Simulation summary

The (0 0 1) face of TaNb2W8 (C2/m, no. 12) (t_film = 20.6 Å) was studied in r²SCAN+SOC, where its electron work function equals 3.85 eV. Within TM, the (0 0 1) face of PdCu2 (I4/mmm, no. 139) (t_film = 13.4 Å) is found to have an electron work function of 4.51 eV. Within rev-vdW-DF2, a sheet of InSnCrF6 (P3) (2 layers) (remark: doubtful) is found to have an electron work function of 7.40 eV. The (0 0 1) face of Fe3Co2Pt4 (C2/m, no. 12) (t_film = 15.0 Å) was studied in PBEsol, where its electron work function equals 4.43 eV. Within r²SCAN-L, the (1 0 1) face of CaAu4Ag2 (I4/mmm, no. 139) (t_film = 12.8 Å) is found to have an electron work function of 4.51 eV. The (1 1 0) face of half-Heusler HfRhAs (F-43m, no. 216) (t_film = 10.6 Å) was studied in GAM, where its electron work function equals 3.90 eV. Within rVV10, the (1 1 0) face of WO2 (Fm-3m, no. 225) (t_film = 8.6 Å) is found to have an electron work function of 4.27 eV. When WO2 (P21/c) is measured, the work function is 4.95 eV. The (0 0 1) face of Pd2SnP (Pnma, no. 62) (t_film = 13.6 Å) was studied in PBEsol, where its electron work function equals 4.65 eV. The (1 0 0) face of Pd7GaAs2 (I4/mmm, no. 139) (t_film = 5.9 Å) was studied in WC, where its electron work function equals 4.47 eV. Within r2SCAN, the (1 0 0) face of HfNbSn (I4/mmm, no. 139) (t_film = 8.0 Å) is found to have an electron work function of 4.35 eV. Within r²SCAN+SOC, the (311) surface of L12 TiIr3 (Pm-3m) (3.5 Å film) is found to have an electron work function of 4.65 eV. The (001) surface of Co5Se8 (F-43m) (4.8 Å film) was studied in r²SCAN-L, where its electron work function equals 4.98 eV. Within r2SCAN, the (11-20) face of BaLa2Pt (R-3m, no. 166) (t_film = 8.4 Å) is found to have an electron work function of 2.62 eV. The (0 1 0) face of Pt5Al (Cmmm, no. 65) (t_film = 5.8 Å) was studied in r2SCAN (remark: doubtful), where its electron work function equals 5.37 eV. The (0 1 0) face of Zr2TiIr2In3 (Amm2, no. 38) (t_film = 19.3 Å) was studied in r2SCAN, where its electron work function equals 3.85 eV. The (1 1 0) face of Ca5PdAg4 (P4/mmm, no. 123) (t_film = 5.1 Å) was studied in HSE06 (remark: doubtful), where its electron work function equals 2.62 eV. Within HSE06, the (10-10) face of NbCo2 (P6_3/mmc, no. 194) (t_film = 4.1 Å) (remark: doubtful) is found to have an electron work function of 3.77 eV. Within r2SCAN, the (11-20) surface of InCrO2 (R-3m) (7.5 Å film) is found to have an electron work function of 3.69 eV. The (1 0 1) face of Ca5Mg4Y (P4/mmm, no. 123) (t_film = 3.8 Å) was studied in HSE06, where its electron work function equals 3.05 eV. The (10-10) face of PdNi5 (P-3m1, no. 164) (t_film = 8.8 Å) was studied in MVS, where its electron work function equals 4.74 eV. A film with its surfaces parallel to the (100) planes of Pt5Ag6 (t_film ≈ 9 Å, surface ∥ parent {211}_cubic, outermost Pt → Ni) was studied in HSE03 (remark: doubtful), where its electron work function equals 4.36 eV. The (0 1 0) face of Sc6Sb3AsSe2 (C2/m, no. 12) (t_film = 17.7 Å) was studied in r2SCAN, where its electron work function equals 3.68 eV. Within optPBE-vdW, the (10-10) surface of Hf2Co3Ge (P63/mmc) (8.6 Å film) is found to have an electron work function of 4.21 eV. The (10-10) surface of Ba2TiMnSe6 (P-3m1) (12.0 Å film) was studied in r2SCAN (remark: not the ground state), where its electron work function equals 4.16 eV. Within HSE12s, the (0 0 1) face of NiCuAl (Cmcm, no. 63) (t_film = 7.6 Å) is found to have an electron work function of 4.69 eV. The (0 1 0) face of V5Ru6Zn (Cmmm, no. 65) (t_film = 18.9 Å) was studied in HSE06, where its electron work function equals 4.97 eV. The (110) surface of AgInBi (F-43m) (7.2 Å film) was studied in PBEsol, where its electron work function equals 4.37 eV. The (0 0 1) face of orthorhombic perovskite CaRuO3 (t_film = 7.9 Å) was studied in r2SCAN, where its electron work function equals 4.17 eV. Within PBEsol, the (10-10) surface of Zr3RhGa5 (P-62m) (5.7 Å film) is found to have an electron work function of 3.81 eV. The (001) surface of FePtNi (C2) (10.6 Å film) was studied in r2SCAN, where its electron work function equals 5.07 eV. The (1 1 0) face of Sc4AgZn (P4/mmm, no. 123) (t_film = 9.2 Å) was studied in r2SCAN, where its electron work function equals 3.23 eV. The (1 0 0) face of SrMgZn (P4/nmm, no. 129) (t_film = 9.0 Å) was studied in N12, where its electron work function equals 2.63 eV.